DFT-r2SCAN gives Rh3ZnAl2 in P4/mmm a nearest-neighbour bond length d(Rh–Al) of 2.54 Å and a nearest-neighbour bond length d(Rh–Zn) of 2.60 Å.
DFT-r2SCAN predicts that Zr2WGe2 in P4/mbm has a shortest Ge–Ge distance of 2.54 Å, a nearest-neighbour bond length d(W–Ge) of 2.66 Å and a nearest-neighbour bond length d(Zr–Ge) of 2.68 Å.
DFT-r2SCAN gives Sc6VTe2 in P-62m a nearest-neighbour bond length d(Sc–V) of 2.71 Å and a nearest-neighbour bond length d(Sc–Te) of 3.01 Å.
DFT-r2SCAN predicts that LaRh2SnAs in P4/nmm has a nearest-neighbour bond length d(Rh–As) of 2.47 Å, a nearest-neighbour bond length d(Rh–Sn) of 2.63 Å and a nearest-neighbour bond length d(La–As) of 3.23 Å.
DFT-r2SCAN predicts that LaNiIn4 in Cmcm has a nearest-neighbour bond length d(Ni–In) of 2.53 Å, a shortest In–In distance of 2.90 Å and a nearest-neighbour bond length d(La–In) of 3.28 Å.
r²SCAN+rVV10 gives La4C2Se in R-3m a nearest-neighbour bond length d(La–C) of 2.60 Å and a nearest-neighbour bond length d(La–Se) of 3.04 Å.
DFT-r2SCAN predicts that Sr2Pd6GaSn in C2/m has a nearest-neighbour bond length d(Pd–Ga) of 2.51 Å, a nearest-neighbour bond length d(Pd–Sn) of 2.62 Å and a nearest-neighbour bond length d(Sr–Pd) of 3.22 Å.
r²SCAN+U gives Ca4MnFe3O10 in P2_1/c a nearest-neighbour bond length d(Fe–O) of 1.83 Å, a nearest-neighbour bond length d(Mn–O) of 1.91 Å and a nearest-neighbour bond length d(Ca–O) of 2.29 Å.